| formula | space group | system | theory | remark | result |
|---|---|---|---|---|---|
| orthorhombic Fe₈Co₅Pd₃ | Cmm2 | +1.5% biaxial strain in the (001) plane | PET-OMat-S (machine-learned potential) | - | elastic strain energy 4.405 meV atom⁻¹; mean in-plane normal stress in the tension-positive convention 3.692 GPa |
| NbO | Pm-3m | -2% biaxial strain in the (001) plane | MACE-MPA-0 (machine-learned potential) | - | elastic strain energy 17.77 meV atom⁻¹; mean in-plane normal stress in the tension-positive convention -11.82 GPa |
| Pb2SeTe | R-3m | -1% biaxial strain in the (0001) plane | PET-OMat-S (machine-learned potential) | - | elastic strain energy 1.052 meV atom⁻¹; mean in-plane normal stress in the tension-positive convention -0.566 GPa |
| cubic InN | - | -1.5% biaxial strain in the (001) plane | DFT (PBE) | - | elastic strain energy 3.142 meV atom⁻¹; mean in-plane normal stress in the tension-positive convention -2.053 GPa |
| BN | - | ultrathin sheet, -1.5% biaxial strain in its plane | DFT (PBE) | - | elastic strain energy 15.14 meV atom⁻¹; mean in-plane stress (σ_xx + σ_yy)/2 (negative in compression) -5.742 N/m |
| tetragonal HfZrTi₂O₈ | I4̄ | +2.4% biaxial strain in the (001) plane, other dimensions held | DFT (PBE) | doubtful | elastic strain energy 18.97 meV atom⁻¹ |
| monoclinic BiSbSeTe₂ | Cm | -1.6% uniaxial strain along [100] | PET-MAD-S 1.6+D3(BJ) (machine-learned potential) | - | elastic strain energy 0.646 meV atom⁻¹; axial stress under uniaxial loading (tensile positive) -0.400 GPa |
| InGaAs2 | R3m | -1.5% biaxial strain in the (0001) plane | PET-OMAD-S+D3(BJ) (machine-learned potential) | - | elastic strain energy 4.483 meV atom⁻¹; mean in-plane normal stress in the tension-positive convention -1.968 GPa |
| hexagonal SbB₂As₃ | P6̄m2 | -1% biaxial strain in the (0001) plane | PBE+D3(BJ) | - | elastic strain energy 3.781 meV atom⁻¹; mean in-plane normal stress in the tension-positive convention -2.278 GPa |
| ZnSnPAs | Pmm2 | -0.5% uniaxial strain along [010] | DFT (PBE) | - | elastic strain energy 0.196 meV atom⁻¹; axial stress under uniaxial loading (tensile positive) -0.476 GPa |
| trigonal Al₂PSb | P3m1 | -3% uniaxial strain along [11-20] | CHGNet 0.3.0 (machine-learned potential) | - | elastic strain energy 2.633 meV atom⁻¹; axial stress under uniaxial loading (tensile positive) -1.044 GPa |
| monoclinic Mg₂GaAl₃O₈ | Cm | +1.5% uniaxial strain along [010], other dimensions held | DFT (PBEsol) | - | elastic strain energy 1.739 meV atom⁻¹; axial stress under uniaxial loading (tensile positive) 4.072 GPa |